* monoclinic TiWSi4(1 0 0) surface (No. 12), t_film = 13.6 Å: DFT (PBEsol) γ_surf 1.39 J/m²
* Na2Li2IrO4 (C2/m), (001) surface, 6.0 Å film: r2SCAN meta-GGA γ_surf 0.46 J/m²
* NbAu2 (P6/mmm), (11-20) surface, 6.9 Å film: rev-vdW-DF2 (remark: doubtful: it includes the strain energy of another functional's geometry) γ_surf 2.09 J/m²
* α-quartz silicon(IV) oxide(0001) surface, t_film = 9.1 Å: DFT-LDA (remark: doubtful: it includes the strain energy of another functional's geometry) γ_surf 2.54 J/m²; vs experiment: SiO2 (quartz, P3121): mean surface energy = 0.78 J/m² (powder)
* rhombohedral Pd2Ni3(10-11) surface (No. 166), t_film = 4.5 Å: r2SCAN+rVV10 (remark: doubtful: it includes the strain energy of another functional's geometry) γ_surf 2.29 J/m²
* ZrPd4Zn5 (P4/mmm), (110) surface, 4.3 Å film: DFT (PBEsol) γ_surf 1.46 J/m²
* monoclinic CaV3O8(1 1 0) surface (No. 12), t_film = 14.0 Å: r2SCAN meta-GGA γ_surf 1.05 J/m²
* Sr2CoPtO6 (I4/m), (100) surface, 5.2 Å film: HSE06 hybrid DFT (remark: doubtful: it includes the strain energy of another functional's geometry) γ_surf 0.85 J/m²
* YCu4Al2 (I4/mmm), (101) surface, 11.9 Å film: HISS (remark: doubtful: it includes the strain energy of another functional's geometry) γ_surf 1.52 J/m²
* tetragonal VPt4(1 1 0) surface (No. 87), t_film = 4.3 Å: r2SCAN+SOC (remark: doubtful: it includes the strain energy of another functional's geometry) γ_surf 2.37 J/m²
* alpha-RuP4 (P21/c), (010) surface, 11.6 Å film: PET-MAD-S 1.6 (machine-learned potential) γ_surf 1.84 J/m²
* tetragonal TiTa(0 0 1) surface (No. 129), t_film = 12.9 Å: DFT (PBEsol) γ_surf 1.66 J/m²
* FrLiZnPo2 (I-4m2), (100) surface, 9.1 Å film: PET-MAD-S 1.6 (machine-learned potential) γ_surf 0.31 J/m²
* tetragonal Ta5Nb4Ru(1 1 0) surface (No. 123), t_film = 9.1 Å: HSE06 hybrid DFT (remark: doubtful: it includes the strain energy of another functional's geometry) γ_surf 2.50 J/m²
* hexagonal Sc3MnAl3Si2(10-10) surface (No. 189), t_film = 22.8 Å: r2SCAN meta-GGA (remark: not the ground state) γ_surf 1.52 J/m²
* tetragonal IrRh4(1 1 0) surface (No. 87), t_film = 8.5 Å: PET-OMAD-S (machine-learned potential) γ_surf 2.75 J/m²
* Sn3TeSe3 (P21/m), (001) surface, 11.6 Å film: SOGGA (remark: doubtful: it includes the strain energy of another functional's geometry) γ_surf 0.25 J/m²
* Y4Ga2N (I4/mmm), (001) surface, 14.8 Å film: r2SCAN meta-GGA γ_surf 0.77 J/m²
* tetragonal KHBr2(1 0 0) surface (No. 140), t_film = 14.5 Å: PET-MAD-S 1.6 (machine-learned potential) γ_surf 0.13 J/m²
* tetragonal TiTaMo2(1 1 0) surface (No. 99), t_film = 8.9 Å: PET-OMat-S (machine-learned potential) γ_surf 2.31 J/m²
* rhombohedral CdInAsS(11-20) surface (No. 160), t_film = 10.6 Å: PET-MAD-S 1.6+D3(BJ) (machine-learned potential) γ_surf 0.62 J/m²
* tetragonal MgCe2Ni2(1 0 0) surface (No. 127), t_film = 7.4 Å: DFT (PBEsol) γ_surf 1.16 J/m²
* rhombohedral YScAl2N4(11-20) surface (No. 160), t_film = 7.8 Å: HISS (remark: doubtful: it includes the strain energy of another functional's geometry) γ_surf 2.35 J/m²
* Sn5Se6 (C2/m), (010) surface, 6.1 Å film: DFT-LDA (remark: doubtful: it includes the strain energy of another functional's geometry) γ_surf 0.83 J/m²